Q: What does r2SCAN + T-matrix and Boltzmann transport give for B on Si's site in beta-Si3N4 [P63/m] (neutral, 1 unpaired electron, 1e20 defects/cm³, averaged over directions) (remark: this method missed its lab check; leaves out scattering by the defect's spin or reorientation; this method makes the pure crystal's conductivity far too high; a defect's relative effect may be much too large)?
A: The reduction of the lattice thermal conductivity at 300 K is 27 %.

Q: What does HSE06 (partly with r2SCAN force constants) + T-matrix and Boltzmann transport give for H on As's site in zinc-blende InAs [F-43m] (neutral, H relaxed off the site, like an interstitial beside a vacancy, 1e20 defects/cm³) (remark: the same calculation in r2SCAN missed its lab check; from a small supercell, whose images affect the defect strongly)?
A: The reduction of the lattice thermal conductivity at 300 K is 61 % and the added thermal resistivity at 300 K is 58 m K/kW.

Task: estimate the HSE06 (partly with r2SCAN force constants) + T-matrix and Boltzmann transport result for B on Ga's site in alpha-Ga2O3 [R-3c] (charge +4, B relaxed off the site, no free-carrier scattering, 1e20 defects/cm³, averaged over directions) (remark: the same calculation in r2SCAN missed its lab check on dopants that give free carriers; the defect's scattering is probably a little low; rough, as an atom is too loosely held to be harmonic).
Answer: reduction of the lattice thermal conductivity at 300 K 42 % and added thermal resistivity at 300 K 50 m K/kW

Task: estimate the HSE06 (partly with r2SCAN force constants) + T-matrix and Boltzmann transport result for a Ti substitutional on In in w-InN (q = +1, defect density 1×10²⁰ cm⁻³, without phonon-carrier scattering, orientational average) (remark: the same calculation in r2SCAN missed its lab check on dopants that give free carriers; the defect's scattering is probably a little low; from a small supercell, whose images affect the defect strongly).
Answer: reduction of the lattice thermal conductivity at 300 K 43 % and added thermal resistivity at 300 K 5.8 m K/kW

Q: What does r2SCAN + T-matrix and Boltzmann transport give for N on O's site in bixbyite In2O3 [Ia-3] (charge -1, no free-carrier scattering, 1e20 defects/cm³) (remark: this method missed its lab check on dopants that give free carriers; the defect's scattering is probably a little low)?
A: The reduction of the lattice thermal conductivity at 300 K is 1.7 % and the added thermal resistivity at 300 K is 1.3 m K/kW.

Q: What does r2SCAN + T-matrix and Boltzmann transport give for a substitutional Cl dopant in diamond cubic Si (q = +2, S = 1/2, n_def = 1 × 10²⁰ cm⁻³, no scattering by free electrons or holes) (remark: this method missed its lab check on dopants that give free carriers; leaves out scattering by the defect's spin or reorientation; rough, as an atom is too loosely held to be harmonic; its structure depends on the supercell's size)?
A: The reduction of the lattice thermal conductivity at 300 K is 73 % and the added thermal resistivity at 300 K is 16 m K/kW.

Q: What does r2SCAN + T-matrix and Boltzmann transport give for Pb on Zn's site in ZnInGaO4 [R3m] (ordered model, charge +2, no free-carrier scattering, 1e20 defects/cm³, averaged over directions) (remark: this method missed its lab check on dopants that give free carriers; the defect's scattering is probably a little low; the real, disordered material conducts heat much less well; probably a little high, from the phonon mesh)?
A: The reduction of the lattice thermal conductivity at 300 K is 32 % and the added thermal resistivity at 300 K is 19 m K/kW.